Within r2SCAN+U+rVV10, orthorhombic barium cuprate (BaCuO₂) [Cmcm] is found to have a density of 5.95 g/cm³ and an energy above competing phases of -16 meV/atom.